DFT results

DFT (r2SCAN) predicts that tetragonal VMnGa [I4mm] has a N(E) within ~0.2 eV of E_F of 0.960 states/eV per atom, an average electron speed at the Fermi level of 2.383 10⁵ m/s, an arithmetic mean of the Voigt and Reuss shear moduli of 100.1 GPa, a Young's modulus (Voigt–Reuss–Hill average) of 257.0 GPa, a C11 of 324.0 GPa and a C12 of 149.5 GPa.